Crystal & Symmetry & System & Method & Remark & Result & experiment \\
\hline
Zr3Ir2PdAl3 & P-62m & - & BEEF-vdW & doubtful: it includes the strain energy of another functional's geometry & formation energy -0.86 eV per atom & - \\
CsAgS3 & C2/c & (100) surface, 11.2 Å film & PBEsol & - & surface energy 0.47 J/m² & - \\
GdBi$_{2}$O$_{4}$Cl & P4/mmm & sulfur incorporated on the oxygen sublattice ($\mathrm{S_{O}}$), sublattice concentration 1/16 & PBEsol & - & net spin moment of the cell 28 μB; largest spin moment on one atom 6.775 μB & - \\
PdSnS & Pca21 & - & PET-MAD-S 1.6 (machine-learned potential) & - & bulk modulus 99 GPa & - \\
Mg2HfZrRh2Ga2 & P-4m2 & - & r²SCAN & - & density of states within about 0.4 eV of the Fermi level 0.418 states/eV per atom; energy of mixing from MgHfRhGa and MgZrRhGa in the F-43m structure -0.756 meV/atom & - \\
Co4Pt5Zn & P4/mmm & (110) surface, 5.7 Å film & r²SCAN & - & work function 5.03 eV & - \\
Mg2Au4Sn & C2/m & neutral Mg-on-Sn antisite, 42-atom cell, from the pure elements & SOGGA & doubtful: it includes the strain energy of another functional's geometry & formation energy -0.72 eV & - \\
Na$_{2}$BiSbO$_{4}$ & C2 & - & LDA & - & calculated widest gap near the Fermi level 1.124 eV; calculated gap between filled and empty levels 1.124 eV & - \\
Pd$_{3}$AgZn & C2/m & cadmium incorporated on the silver sublattice ($\mathrm{Cd_{Ag}}$), sublattice concentration 1/6 & r²SCAN+D3(BJ)+SOC & - & density of states within about 0.4 eV of the Fermi level 0.376 states/eV per atom & - \\
TiW & Pmmn & neutral titanium vacancy ($\mathrm{V_{Ti}}$) (next to 6 Ti and 8 W), 32 atoms/cell & PBEsol & - & density of states within about 0.4 eV of the Fermi level 1.201 states/eV per atom & - \\
θ-alumina & - & - & LAK & - & calculated widest gap near the Fermi level 5.868 eV; calculated gap between filled and empty levels 5.868 eV & band gap = 7.4 eV (θ) \\
Pd8AuSn6 & R-3 & neutral Pd interstitial, 30-atom cell & LDA & - & density of states within about 0.4 eV of the Fermi level 0.396 states/eV per atom & - \\